Calculated properties

With PBE, we obtain for CaLaPd4Ge4 (C2/m) (+3% uniaxial strain along [010], other dimensions held) a calculated band gap of 0.00 eV. Calculations on AlN with GW (G₀W₀@PBE) yield a calculated band gap of 5.65 eV. As measured, it has a band gap of 6.3 eV (direct). With PBE, we obtain for SbBN2 (R3m) (cell parameters taken from AlBN2) a calculated band gap of 0.00 eV. Calculations on HfSnSSe3 (P3m1) with GW (G₀W₀@LDA) yield a calculated band gap of 0.71 eV.